shorted metal-ferroelectric-metal structure of Pca2_1 HfO2(001) with Mo(110) as top and bottom electrodes, 8 cation planes thick, bcc Mo strained to fit the film, abrupt single-domain model, polarization counted from cubic fluorite, with 1/2 O added and 1/2 H added for each outermost cation at its top interface, polarized toward the top interface / r2SCAN+rVV10 (remark: not checked against measurements; includes any change in the interface's reconstruction) / interface hydroxylation energy vs. O2 and H2 at 0 K, without corrections -4.80 eV per OH added